The point defect Bi_Se (next to 1 Cd and 3 Hg) in CdHgSe2 (Pmn21, #31) (x_Bi = 25%) was studied in DFT-r2SCAN, where its lattice constant a equals 4.162 angstrom, its b lattice parameter equals 9.050 angstrom, its c lattice constant equals 6.471 angstrom, its average bond length at the dopant site (4 nearest neighbors) equals 2.922 angstrom and its ΔV_atom/V_atom equals 4.021 %.
FeCoSi (P-3m1) (under -1.2% of biaxial strain in the (0001) plane (on the ordered crystal's own axes)) was studied in DFT-PBE, where its lattice constant a equals 3.898 angstrom and its c lattice constant equals 4.906 angstrom.
GaAl4P5 (Cm) was studied in DFT-PBE, where its lattice constant a equals 6.742 angstrom, its b lattice parameter equals 3.893 angstrom and its c lattice constant equals 16.05 angstrom.
Sc2Co (I4/mcm, #140) was studied in DFT-PBE, where its lattice constant a equals 6.302 angstrom, its c lattice constant equals 5.633 angstrom, its mass per unit volume equals 4.420 g/cm3, its mean nearest-neighbour distance equals 2.713 angstrom and its minimum interatomic distance equals 2.713 angstrom. Experimentally, Sc2Co (I4/mcm) has a = 6.374, c = 5.616 Å (CuAl2 type).
Cl substituting for Br (2-fold site) in Mo2SBr2 (Cmcm) (1 in 12) was studied in r2SCAN+D3(BJ), where its lattice constant a equals 17.32 angstrom, its b lattice parameter equals 6.616 angstrom, its c lattice constant equals 11.95 angstrom, its average bond length at the dopant site (2 nearest neighbors) equals 2.531 angstrom and its ΔV_atom/V_atom equals -0.649 %.
Within DFT-PBEsol, Pd substituting for Co (12-fold site) in PtCo3Si4 (Amm2) (1 in 12) is found to have a lattice constant a of 3.242 angstrom, a b lattice parameter of 6.115 angstrom, a c lattice constant of 9.691 angstrom, an average bond length at the dopant site (12 nearest neighbors) of 2.699 angstrom and a ΔV_atom/V_atom of 2.199 %.
A (100) thin film of Al3N2As (approximately 10 Å thick, indexed in the unit cell of the ordered structure) was studied in DFT-PBE, where its lattice constant a equals 4.823 angstrom, its b lattice parameter equals 10.35 angstrom, its mean nearest-neighbour distance equals 1.971 angstrom and its geometric thickness (center to center of the outermost atoms) equals 9.834 angstrom.
Within DFT-PBEsol, SiGe (Cmc21) (under +2.4% of biaxial strain in the (10-10) plane) is found to have a lattice constant a of 4.007 angstrom, a b lattice parameter of 6.708 angstrom and a c lattice constant of 6.618 angstrom.
Hg3S2Se (I-4m2, #119) was studied in DFT-PBEsol, where its lattice constant a equals 4.224 angstrom, its c lattice constant equals 17.87 angstrom, its mass per unit volume equals 7.757 g/cm3, its mean nearest-neighbour distance equals 2.570 angstrom and its minimum interatomic distance equals 2.555 angstrom.
2H-WSSe (P63mc, #186) was studied in r2SCAN+D3(BJ), where its lattice constant a equals 3.233 angstrom, its c lattice constant equals 12.71 angstrom, its mass per unit volume equals 8.514 g/cm3, its mean nearest-neighbour distance equals 2.449 angstrom and its average layer spacing d_avg equals 6.355 angstrom.
Mn substituting for Li in LiH (R-3m) (under -2.4% of biaxial strain in the (111) plane, 1 in 16) was studied in DFT-PBEsol, where its lattice constant a equals 2.747 angstrom, its c lattice constant equals 6.897 angstrom, its average bond length at the dopant site (6 nearest neighbors) equals 1.721 angstrom and its ΔV_atom/V_atom equals -1.069 %.
Si substituting for Sb (5-fold site) in a sheet of Sb2STe2 (1 in 12) was studied in DFT-PBE, where its lattice constant a equals 4.131 angstrom, its b lattice parameter equals 15.09 angstrom, its geometric thickness (center to center of the outermost atoms) equals 7.173 angstrom, its average bond length at the dopant site (5 nearest neighbors) equals 2.808 angstrom and its per-atom area change ΔA/A_0 equals -0.271 %.